Simulation summary

compound & symmetry & method & calculated largest eigenvalue gap in the neighborhood of the Fermi level [eV] & calculated HOMO-LUMO energy gap ΔE_HL [eV] & measured \\
\hline
BaSrSiO4 & P21/m & N12 & 4.863 & 4.863 & - \\
ZnTe & P6422 & RS-DDH & 0.980 & 0.980 & ZnTe (F-43m): band gap 2.28 eV (298 K) \\